crystal & case & method & remark & C_Q(⁶⁷Zn) [MHz] \\
\hline
InGaZnO$_4$ (amorphous, low density, 4.75 g/cm³) & Zn atom (bonded to 3 O; 2.54 Å from the defect) at interstitial H (charge -1; as a hydroxyl; nearest metals Zn at 2.4 Å, In at 2.5 Å, Zn at 2.5 Å, Zn at 2.9 Å and Ga at 3.1 Å) & LAK on r2SCAN geometries & such values missed their lab check; a learned potential made the glass; metals trap two of the electrons, and in HSE06 such forms are almost never as stable as charge +1 & -49.2 \\